Computed values

- La$_{5}$Mg$_{4}$Sr (P4/mmm): HSE near-Fermi-level density of states (DOS, window half-width ≈ 0.4 eV) 0.916 states/eV per atom
- SnSi7 (Pmm2), As substituting for Si (site 4 of 7), 1 in 28: BLYP calculated energy gap between occupied and unoccupied states 0.000 eV
- Cs$_{2}$I$_{4}$Te(1 0 1) slab (I4/mmm), slab thickness = 12.9 Å: WC (remark: doubtful: it includes the strain energy of another functional's geometry) E$_{surf}$ 0.07 J m⁻²
- Y3Au2Zn, (110) film, about 13 Å thick, with Li for the outermost Au: HSE vacuum work function 3.54 eV
- Fe$_{3}$Ga$_{2}$Si$_{4}$ (Cmcm): optPBE-vdW near-Fermi-level density of states (DOS, window half-width ≈ 0.4 eV) 0.359 states/eV per atom
- AsCCr$_{3}$(1 1 0) slab (Cmcm), slab thickness = 5.6 Å: GGA-PBEsol (remark: not the ground state) E$_{surf}$ 2.17 J m⁻²
- HfRuGa5 (P4/mmm), Ti substituting for Hf, 1 in 4: GGA-PBEsol ΔE$_{sub}$ 0.31 eV
- Al$_{4}$CaIr$_{2}$Rh (R$\bar{3}$m): HSE near-Fermi-level density of states (DOS, window half-width ≈ 0.4 eV) 0.146 states/eV per atom